We ran r2SCAN+U on Ca₂FeSbO₆ (P2₁/m) and found that its pressure derivative of the band gap is 3.9 meV/GPa, its calculated dE_g/d ln V is -0.65 eV, its calculated rate of change of the minimum vertical gap with the natural logarithm of volume is -0.65 eV, its logarithmic volume derivative of the magnetic moment is 0.02 and its bulk modulus is 166 GPa.

We ran r2SCAN meta-GGA on Ag₂MgO₄ (I4₁/a) and found that its pressure derivative of the band gap is 5.5 meV/GPa, its calculated dE_g/d ln V is -0.61 eV, its calculated rate of change of the minimum vertical gap with the natural logarithm of volume is -0.61 eV and its bulk modulus is 112 GPa.

When AgMg₂AlSe₄ (I4̄2m) is calculated with r2SCAN+rVV10, the pressure derivative of the band gap is 72.7 meV/GPa, the calculated dE_g/d ln V is -4.03 eV, the calculated rate of change of the minimum vertical gap with the natural logarithm of volume is -3.76 eV and the bulk modulus is 55.5 GPa.

We ran r2SCAN meta-GGA on B₂SO₆ (Ibam) and found that its pressure derivative of the band gap is 44.3 meV/GPa, its calculated dE_g/d ln V is -3.42 eV, its calculated rate of change of the minimum vertical gap with the natural logarithm of volume is -3.42 eV and its bulk modulus is 77.1 GPa.